Computed values

[HSE] GaP, Si–vacancy complex (SiGa–VP), charge +1, spin 1/2, about Cs symmetry, nucleus: Ga with 4 P at 2.35 to 2.39 Å, 3.91 Å from the atom with the most spin, mean of 2 alike (remark: this charge is never the stable one; the isotropic part lacks core polarization): smallest-magnitude principal value of the ⁶⁹Ga hyperfine tensor = 72.7 MHz, ⁶⁹Ga principal hyperfine coupling constant (second largest in magnitude) = 73.7 MHz, ⁶⁹Ga principal hyperfine coupling constant (largest in magnitude) = 95.0 MHz
[HSE] monoclinic Ga₂O₃, Ca–F complex (CaGa–FO), charge +1, spin 1/2, on the O site with 3 Ga at a mean 1.91 Å and the Ga site with 6 O at a mean 2.00 Å, about C1 symmetry, nucleus: Ga with 6 O at 1.93 to 2.07 Å, 2.07 Å from the atom with the most spin (remark: the isotropic part lacks core polarization): smallest-magnitude principal value of the ⁶⁹Ga hyperfine tensor = -42.3 MHz, ⁶⁹Ga principal hyperfine coupling constant (second largest in magnitude) = -43.1 MHz, ⁶⁹Ga principal hyperfine coupling constant (largest in magnitude) = -44.3 MHz
[HSE] GaN, W interstitial (Wᵢ), charge +2, spin 1, about Cs symmetry, nucleus: Ga with 4 N at 1.93 to 2.00 Å, 4.54 Å from the atom with the most spin (remark: the isotropic part lacks core polarization): smallest-magnitude principal value of the ⁶⁹Ga hyperfine tensor = 39.8 MHz, ⁶⁹Ga principal hyperfine coupling constant (second largest in magnitude) = 39.9 MHz, ⁶⁹Ga principal hyperfine coupling constant (largest in magnitude) = 47.9 MHz
[HSE] diamond cubic Si (Fd-3m), Ga on Si's site next to interstitial Co, charge 0, spin 1, about C3v symmetry, nucleus: Ga with 4 Si at 2.35 to 2.45 Å and 1 Co at 2.43 Å, part of the defect, 2.43 Å from the atom with the most spin (remark: the isotropic part lacks core polarization): smallest-magnitude principal value of the ⁶⁹Ga hyperfine tensor = -6.84 MHz, ⁶⁹Ga principal hyperfine coupling constant (second largest in magnitude) = 6.91 MHz, ⁶⁹Ga principal hyperfine coupling constant (largest in magnitude) = 6.91 MHz
[HSE] GaAs, Si–vacancy complex (SiAs–VAs), charge -1, spin 1/2, about C1 symmetry, nucleus: Ga with 3 As at 2.48 to 2.49 Å, with the most spin (remark: this charge is never the stable one; the isotropic part lacks core polarization): smallest-magnitude principal value of the ⁶⁹Ga hyperfine tensor = 2062 MHz, ⁶⁹Ga principal hyperfine coupling constant (second largest in magnitude) = 2063 MHz, ⁶⁹Ga principal hyperfine coupling constant (largest in magnitude) = 2272 MHz